First-principles data

Formula & System & Functional & Remark & Result \\
\hline
H-loss step CH$_{3}$CCHCCH* → CH$_{2}$CCHCCH* + H* on the ScSi(010) slab (Sc/Si-terminated, bulk cell edges c < a < b) & - & RPBE//rev-vdW-DF2 & not checked against measurements & reaction energy for separately adsorbed reactants and products 0.28 eV \\
non-crystalline As$_{2}$Se$_{3}$ & reaction As-Se + H2 → As-H + H-Se of one molecule with one As-Se bond, minimum from a search over such bonds & rev-vdW-DF2 on r2SCAN+rVV10 geometries & the same calculation in r2SCAN+rVV10 missed its lab check on reaction energies; a learned potential made the glass & ΔE$_{rxn}$ (vs. free molecule + empty glass, negative = favourable) 0.31 eV \\